With M08-SO, we obtain for CoSn2I6 [C2/m] a net spin moment of 0.3 μ_B/atom.
Calculations on NiCoO2 [R-3m] (in the PtCoO2 lattice) with PBEsol+SOC yield a net spin moment of 0.2 μ_B/atom.
With HSE06 hybrid DFT, we obtain for Hf2CrN [Immm] (remark: doubtful: it relaxed to a cell whose proportions differ from the given one's by over 8%) a net spin moment of 0.6 μ_B/atom.
Calculations on NdOs2Al2B [P4/mmm] with TM (remark: doubtful: the cell isn't fully relaxed) yield a net spin moment of 0.6 μ_B/atom.
Calculations on vanadium tetrafluoride (VF4) [P2_1/c] with optB86b-vdW yield a net spin moment of 0.2 μ_B/atom.
With OFR2, we obtain for ReAgF6 [R-3] a net spin moment of 0.2 μ_B/atom.
Measurements on TiFe2Al (phase not stated) find a saturation moment per atom of 0.0275 μB (4.2 K). With DFT (PBEsol), we obtain for TiFe2Al [Fm-3m] a net spin moment of 0.2 μ_B/atom.
Calculations on MnFeIrSn [Pmmm] with WC yield a net spin moment of 1.4 μ_B/atom.